* NbTiBa₂O₆ [Fm3̄m, no. 225], under an applied pressure of 4 GPa: GGA-PBEsol volume 12.7 Å3/atom
* 1T-TiS₂ [P3̄m1, no. 164], strained +1.2% in shear between [11̄00] and [112̄0]: LDA calculated band-gap energy 0.00 eV [measured: unstrained TiS2 (C6 (CdI2 type), P-3m1): optical gap = 0.7 eV (298 K, near-stoichiometric, slightly Ti-rich)]